wurtzite gallium(III) nitride (P6_3mc, no. 186), Ge atom occupying a N lattice site (Ge_N), charge -1, atom: Ge with 4 Ga at 2.21 to 2.22 Å, part of the defect; DFT-r2SCAN; Bader charge of Ge (ground state) -0.78 e
tantalum disilicide (TaSi2) (P6_222, no. 180), vacancy-mediated migration of Ge, substituting for Si, as a complex with a vacant Si site; DFT-r2SCAN; Bader charge of Ge (in the lowest state) -0.51 e; magnetic moment of Ge (in the lowest state) 0.0 μB; relaxation volume (in the lowest state) 1.0 Å³; shortest Ge-Ta distance (in the lowest state) 2.60 Å; shortest Ge-Si distance (in the lowest state) 2.60 Å